Simulation summary

| formula | system | method | remark | result |
|---|---|---|---|---|
| TiN(111) + 1 ML O (next-layer N sites) + 1/3 ML H (on O) | tricarbonyl(trimethylenemethane)ruthenium adsorbed on a full inhibitor layer of 3-hexyne (bound by hexyne + H* → C6H11*; 3.1 per nm²), surface cell area 1.62 nm², p = 10 Pa | transition-state theory on r2SCAN+rVV10 | not checked against measurements; with estimated vibrations | log10 θ_eq of the intact molecule at 250 °C, neglecting reactions -10.2 |
| amorphous HfO2 with 6.7 OH per nm² | HfCl4 adsorbed on a full inhibitor layer of 1,2,4-triazole (bound by triazole + OH* → C2H2N3* + H2O; 4.2 per nm²), 1.19 nm² cell | HSE06-D3(BJ)//r2SCAN+rVV10 | not checked against measurements; one patch of a glass that a learned potential made | E_ads of the molecule (negative = bound) -1.52 eV |